{"formula": "LaYO3", "sg": "P3m1, #156", "case": "+4.5% biaxial strain parallel to (10-10), zero out-of-plane strain", "xc": "r2SCAN meta-GGA", "average nearest-neighbour interatomic distance [Å]": 2.362, "shortest bond length from Y to its first coordination sphere [Å]": 2.251, "distance from yttrium to the furthest atom in its first coordination sphere [Å]": 2.279}
{"formula": "Ti3HfCP3", "sg": "R3m, #160", "case": "-4.5% strain along [0001], no Poisson relaxation", "xc": "DFT (PBE)", "average nearest-neighbour interatomic distance [Å]": 2.374, "shortest bond length from P to its first coordination sphere [Å]": 2.414, "distance from phosphorus to the furthest atom in its first coordination sphere [Å]": 2.539}